At the HSE06 level, an O atom (bonded to 1 Ga at 1.96 Å and 3 Zn at 1.98 to 2.15 Å; 2.4 Å from the defect's centre; 4.3 Å into the amorphous InGaZn4O7 from the interface) at an O vacancy (charge 0; 2.0 Å into the amorphous InGaZn4O7 from the interface) in a stack of amorphous HfO2 on amorphous InGaZn4O7 (remark: one small model of the interface; includes a wider rearrangement of the stack; atoms move off their sites) shows an IAO partial charge on O in the ground state of -1.17 e.
According to r²SCAN on HSE06 geometries, S on O's site in alpha-Al2O3 in R-3c (charge +1, spin 1/2, about C2 symmetry, nucleus: Al with 6 O at 1.84 to 2.06 Å, 4.74 Å from the atom with the most spin, mean of 2 alike) (remark: this charge is never the stable one) has a quadrupole coupling constant CQ(²⁷Al) of 3.40 MHz and a net spin within the atom's Voronoi cell of 0.004 electrons.
At the ωB97X-D3(BJ) level, gaseous singlet CoH(C2H5)I(PF3)3 (remark: a species has a lower, rearranged form; a species is a high-lying singlet, not what would really form) shows a μ of 2.83 D.
According to transition-state theory with Eckart tunneling on ωB97M-V//ωB97X-D3(BJ), the gas-phase insertion RhH(CO)4 + SiCl2 → Rh(SiHCl2)(CO)4 (remark: this method missed its lab check on rates; may be far slower at low pressure) has a log10 of the ratio of reaction rate to collision rate at 100 °C in the high-pressure limit of -15.3, a log10 of the ratio of reaction rate to collision rate at 200 °C in the high-pressure limit of -13.2, a log10 of the ratio of reaction rate to collision rate at 300 °C in the high-pressure limit of -11.9 and a log10 of the ratio of reaction rate to collision rate at 400 °C in the high-pressure limit of -10.9.
At the LAK on r²SCAN geometries level, an O atom (neighbours Ga at 1.91 Å (which has 4 O), Ga at 1.95 Å (4 O), Ga at 2.05 Å (5 O), Ga at 2.23 Å (5 O); 2.84 Å from the defect) at an O vacancy with one H 2.1 Å away (charge -1; as H on metal; the missing O was bonded to 3 Ga; the metals nearest to the vacant site are Ga at 1.7 Å, In at 1.7 Å, Ga at 2.7 Å, Ga at 3.3 Å and Ga at 3.4 Å) in a-InGaO (In:Ga = 1:1) (remark: such values missed their lab check; a learned potential made the glass; metals trap two of the electrons, and in HSE06 such forms are almost never as stable as charge +1; includes a lasting rearrangement of the glass) shows an electric quadrupole coupling constant C_Q of the O-17 nucleus of 3.41 MHz and a quadrupolar asymmetry parameter ηQ of 0.65.
At the r2SCAN level, an O atom (bonded to 2 In and 2 Zn; 3.64 Å from the defect) (the lower in shift of 2 such) at an O vacancy with one H 3.2 Å away (charge -1; as H on metal; the missing O was bonded to 1 In, 1 Ga and 1 Zn; the metals nearest to the vacant site are In at 1.7 Å, In at 2.0 Å, In at 2.3 Å, Zn at 2.3 Å and Zn at 3.7 Å) in amorphous In-Ga-Zn oxide (In:Ga:Zn = 5:1:6) (remark: not checked against measurements; a learned potential made the glass; the structure isn't a minimum in HSE06; metals trap two of the electrons, and in HSE06 such forms are almost never as stable as charge +1; without the cell's charged background, about 0.2 eV higher per unit of positive charge; with the core hole its sign may differ) shows an initial-state O 1s core-level binding energy shift relative to the O average in the defect-free film of 0.17 eV and an initial-state chemical shift of the O 1s XPS binding energy from the same atom's defect-free value of -0.01 eV.
According to HSE06 on r²SCAN geometries, a Zn atom (bonded to 5 O at 1.93 to 2.41 Å) in a-InZnO (In:Zn = 1:3) (sample 6, generated by quenching, no defect introduced) (remark: such values missed their lab check; a learned potential made the glass) has a ⁶⁷Zn quadrupole coupling C_Q (eQV_zz/h) of -26.2 MHz.
At the PBEsol on HSE06 geometries level, C on Ge's site next to a vacancy of Ge in diamond-cubic Ge in Fd-3m (at the measured lattice, charge -1, spin 1/2, about Cs symmetry, nucleus: Ge with 4 Ge at 2.44 to 2.46 Å, 5.8 Å from the atom with the most spin, mean of 2 alike) (remark: sensitive to the k-mesh) shows a net spin within the atom's Voronoi cell of 0.015 electrons.
According to HSE06 on r²SCAN+rVV10 geometries, Be+Zr co-substituted rocksalt GaN (cation-site fractions: 25% Be, 25% Zr) (fully relaxed, single Ga₂₄Be₁₂Zr₁₂N₄₈ SQS) (remark: this method missed its lab check) has a computed energy gap (counting any defect levels) of 2.99 eV.
At the r²SCAN+rVV10//rev-vdW-DF2 level, the transfer of one hydrogen atom from N₂H₄* to the surface, leaving NH₂NH*, on Ir(111) initially covered with 1.9 Cp rings/nm² (cell cross-section 1.61 nm^2) (remark: the same calculation in rev-vdW-DF2 missed its lab check on clean surfaces' barriers; the layer has a lower arrangement that the search missed) shows an activation energy from the adsorbed reactant of 0.80 eV and an Ea,rev (from separately adsorbed products) of 1.15 eV.
According to PBE0-D3(BJ)//ωB97X-D3(BJ), the gas-phase ion-pair formation e⁻ + Hf(NMe2)(OH) → Hf(OH)⁻ + NMe2⁺ (rearranged) + e⁻ (remark: not checked against measurements) has a thermodynamic threshold energy at 0 K of 9.61 eV.
At the LC-ωPBE level, a dangling bond of Ge3≡Ge• type near the Ge(001)/HfO₂ interface (0.7 Å into the Ge from interface 2, the lower (001) face of Ge against HfO2, total charge 0, reaction: among the atoms of Ge• + HCl, a step that breaks Ge-Ge, Hf-O and O-H and forms Ge-H and Hf-Cl) (remark: one path at one site in one model; an end point may not be fully relaxed; the path dips below its end; the products have a lower arrangement; not checked against measurements) shows a final-state energy on the reaction path, measured from the unreacted neutral dangling bond and isolated HCl of 0.62 eV.
At the HSE06 level, free-standing 2H-MoTe₂ monolayer with an adsorbed Sc atom (remark: the same atoms are lower as another defect; not checked against measurements) shows a q = 0 formation energy w.r.t. hcp Sc of 2.30 eV.
At the r2SCAN level, an O atom (bonded to 3 In; 3.96 Å from the defect) at interstitial H (charge -1; as H on metal; nearest metals In at 1.9 Å, In at 2.0 Å, Zn at 2.7 Å, Ga at 2.9 Å and In at 3.4 Å) in amorphous mixed oxide of indium, gallium and zinc in the atomic proportions 3:1:1 (remark: not checked against measurements; a learned potential made the glass; usually not the lowest form at this charge; without the cell's charged background, about 0.2 eV higher per unit of positive charge; with the core hole its sign may differ) shows an initial-state O 1s core-level binding energy shift relative to the O average in the defect-free film of -0.35 eV and an initial-state chemical shift of the O 1s XPS binding energy from the same atom's defect-free value of -0.04 eV.
According to r2SCAN, an O vacancy with one H inside, in amorphous InSiO (cation ratio In:Si = 14:1) (-1 charge state, H–In bond lengths 1.87 Å and 2.00 Å, shortest H···O distance 2.63 Å) (remark: a learned potential made the glass; this method's wavenumbers just missed their lab check) has a maximum harmonic vibrational wavenumber of H of 1278 cm^-1 and a Bader charge on H of -0.49 e.
According to r2SCAN, Ru substituting for Co at the coincidence interface of Si-terminated CoSi2(111) with Si-terminated 3C-SiC(111) (substituting on the most open Co site, one solute atom per 1.10 nm², matched at 9:13 surface cells, rotated by 13.9°, SiC strained by 1.5% and 1.5%) (remark: not checked against measurements; an idealized interface, with no sites tried inside the SiC) has an energy of the segregated solute minus that of the solute on a substitutional site in bulk CoSi₂ of -0.78 eV.
According to DD-PBE0 on HSE06 geometries, Rh on Ga's site in wurtzite GaN in P63mc (charge -1, spin 3/2, about C3v symmetry, nucleus: Ga with 4 N at 1.95 Å, 5.19 Å from the atom with the most spin) (remark: the isotropic part lacks core polarization) has an A_iso(⁶⁹Ga) of 5.82 MHz and a dipolar hyperfine coupling T(⁶⁹Ga) (A∥ = A_iso + 2T) of 0.46 MHz.
According to r2SCAN, an O atom (neighbours Ga at 1.86 Å (which has 5 O), Ga at 1.88 Å (5 O), Zn at 2.10 Å (4 O), In at 2.14 Å (6 O)) in amorphous mixed oxide of indium, gallium and zinc in the atomic proportions 2:1:1 (sample 8, generated by quenching, no defect introduced) (remark: not checked against measurements; a learned potential made the glass) has an initial-state O 1s core-level binding energy shift relative to the O average in the defect-free film of 0.61 eV.
At the r²SCAN molecular dynamics level, one impact of a neutral 25 eV Ar atom on aminated m-HfO₂(001) (μ-NH₂: 3.8 per nm², μ-OH: 3.8 per nm²) (incidence along the normal, b = 1.90 Å to H at height 1.2 Å above the top and b = 1.82 Å to N at height 0.4 Å above the top, aimed 0.1 Å from the highest Hf atom, slab at 0 K, depths referenced to the host's highest atom, positive below, negative above) (remark: one trajectory, not a mean) shows an Ek(projectile) at t = 1.2 fs of 25.02 eV, an Ek(projectile) at t = 7.1 fs of 24.96 eV, an Ek(projectile) at t = 13 fs of 24.47 eV, an Ek(projectile) at t = 19 fs of 22.71 eV, an Ek(projectile) at t = 25.1 fs of 16.92 eV and an Ek(projectile) at t = 32 fs of 2.40 eV.
At the HISS level, an N dangling bond (backed by two Si and one Ga) with added F near the interface of Si3N4 on the polar faces of GaN (1.4 Å into the amorphous Si3N4 from interface 1, the Ga face, (0001), of GaN against Si3N4) (remark: one site in one model; the site was built around H, so may be tight; a lower structure may be missing; not checked against measurements) shows a ΔE(passivation) with F₂ molecules as the source or sink of atoms, for εF at midgap in GaN (negative values exothermic) of -0.42 eV and a passivation reaction energy (negative if exothermic) from HF, releasing 1/2 H₂, Fermi level at mid-gap of GaN of 2.62 eV.
At the LAK on r²SCAN geometries level, an O atom (bonded to 1 Ga and 2 Zn; 3.48 Å from the defect) at an O vacancy holding two H (charge 0; as two H on metals; the missing O was bonded to 4 Zn; nearest metals Zn at 1.6 Å, Zn at 1.8 Å, Zn at 2.3 Å, Zn at 2.6 Å and Zn at 3.4 Å) in a-GaZnO (Ga:Zn = 1:2) (remark: such values missed their lab check; a learned potential made the glass) shows an electric quadrupole coupling constant C_Q of the O-17 nucleus of 4.55 MHz.
According to HSE06 ΔSCF, an O atom (bonded to 2 Si at 1.59 to 1.66 Å with an angle of 132°; 3.4 Å from the defect's centre; 1.3 Å into the amorphous SiO2 from the interface) at a Ge dangling bond (backed by three Si) (charge -1; 0.4 Å into the Si0.75Ge0.25 from the interface) in a stack of SiO₂ on strain-free, (001)-oriented Si₀.₇₅Ge₀.₂₅ (remark: atoms' shifts narrowly missed their lab check; one small model of the interface; the alloy is an ordered stand-in) has an EB(O 1s, with defect) − EB(O 1s, same atom without defect) of -0.78 eV.
At the DD-PBE0 on HSE06 geometries level, a Ta substitutional on Hf neighboring a Ga substitutional on Hf in ordered Hf₀.₅Zr₀.₅O₂ in Pc (polar orthorhombic phase, Hf and Zr in alternate (001) planes, charge -1, spin 1/2, about C1 symmetry, nucleus: Ga with 6 O at 1.94 to 2.24 Å, part of the defect, 3.69 Å from the atom with the most spin) (remark: the isotropic part lacks core polarization) shows an A_iso(⁶⁹Ga) of 4.81 MHz and a dipolar hyperfine coupling T(⁶⁹Ga) (A∥ = A_iso + 2T) of 0.36 MHz.
According to ωB97M-V//r²SCAN+rVV10, PH₃ on hydroxylated monoclinic ZrO₂(001) with 7.5 bridging OH per nm² (molecular adsorbate, areal density 0.93 nm⁻²) (remark: not checked against measurements) has a binding energy to the surface (negative if bound) of -0.52 eV.
According to TASK on r²SCAN+rVV10 geometries, 2H-phase MoTe₂ (P63/mmc) with 2.08% Si-for-Te substitution (dopant concentration 5.4×10²⁰ cm⁻³) (bulk layered material, ordered neutral dopants, lattice constants fixed at pristine r2SCAN+rVV10 values, SOC neglected) (remark: not checked against measurements) has a doping-induced shift of the lowest level of the split conduction band edge of -0.022 eV, a fraction of conduction-band-edge spectral weight in the lowest of the split levels of 73 %, a change in energy on doping of the second-lowest level arising from the conduction band edge splitting of 0.042 eV and a spectral weight (split conduction band edge, 2nd-lowest level) of 14 %.
According to r²SCAN+rVV10//rev-vdW-DF2, the reaction Al(CH3CH(CH2)CH3)2(iPr-amd)* → Al(CH3CH(CH2)CH3)(iPr-amd)* + CH3CH(CH2)CH3* on Al/Cu-terminated η2-CuAl(001) (axes b < c < a) (iPr-amd: N,N'-diisopropylacetamidinate) (remark: the same calculation in rev-vdW-DF2 missed its lab check) has an activation energy from the adsorbed reactant of 0.15 eV and a TS energy vs. gas-phase reactant of -1.29 eV.
At the transition-state theory on r²SCAN+rVV10 with PBEsol's prefactor level, a single Ti adatom on W(211) (remark: this method missed its lab check on barriers; the program warned about an electronic state; the slab's magnetism may be an artefact) shows a rate constant k_hop(25 °C) per path, second easiest direction of 2.5e-26 s⁻¹, a rate constant k_hop(100 °C) per path, second easiest direction of 1.3e-18 s⁻¹, a rate constant k_hop(250 °C) per path, second easiest direction of 8.6e-10 s⁻¹ and a rate constant k_hop(400 °C) per path, second easiest direction of 6.6e-05 s⁻¹.
At the r2SCAN level, an interstitial Li atom neighboring a Ge substitutional on Si in quartz (SiO₂) in P3₂21 (q = +1) (remark: such values missed their lab check) shows a ΔEB(Si 2p) w.r.t. perfect bulk (initial-state approx., 1 atom, 3.8 Å from defect center) of 1.00 eV and a ΔEB(Si 2p) w.r.t. perfect bulk (initial-state approx., 1 atom, 4.3 Å from defect center) of 0.62 eV.
At the RPBE//r²SCAN+rVV10 level, the reaction La* + Cl* + HNMe2(g) → La(NMe2)* + HCl(g) at a top La atom (originally bonded to 8 Cl) on (101̄0) surface of LaCl₃ (1.96 nm^2 surface supercell) (remark: not checked against measurements) shows an energy change on ligand uptake of 1.78 eV.
According to PBEsol, the band of the umbrella of CH3 bonded to Si (3 modes per cell) at the reacting site after the step O-H* + SiMe3(NMe2) → O-SiMe3* + HNMe2 on β-Si₃N₄(0001) (OH: 6.0 nm⁻², NH: 6.0 nm⁻²) (supercell cross-section 1.5 nm²) (remark: not checked against measurements; the product may have lower forms) has an infrared band strength per cell for out-of-plane polarisation of 15 km/mol.
At the ωB97X-D3(BJ) level, gaseous WCl4(OiPr)2⁺ (doublet, cation of: tetrachlorodiisopropoxotungsten) (remark: the ion is at best metastable) shows a shortest W–Cl bond length (central atom to ligand) of 2.219 angstrom, a longest W–Cl distance from the central atom to a ligand of 2.472 angstrom, a centre-to-ligand W–O distance of 1.794 angstrom, a min ∠Cl-W-Cl of 62 deg, a largest Cl–W–Cl bond angle of 157 deg and a minimum bond angle θ(Cl–W–O) of 84 deg.
According to rev-vdW-DF2 on r²SCAN+rVV10 geometries, the reaction Si-N + CH3OH → Si-OCH3 + H-N of one molecule with one Si-N bond in amorphous SiBCN with 8 at.% H (Si₂₈B₂₄N₅₄C₈H₁₀ model) (one typical bond, r = 1.78 Å, θ(Si–N–Si) = 111°/122° to it, nearest neighbors of attacked Si: 4 N, of leaving N: 3 Si) (remark: not checked against measurements; the glass is a bond-switching model; this glass's gap and easiest reactions may be those of defects) has an initial-state energy (molecule next to the bond) referenced to the free gas and the bare glass of 1.41 eV.